compound & space group & system & method & calculated smallest direct gap [eV] & measured \\
\hline
wurtzite zinc(II) sulfide & P6$_{3}$mc, No. 186 & started as wurtzite & r2SCAN meta-GGA & 2.789 & band gap 3.91 eV (2H, 2 K, gap at Gamma) \\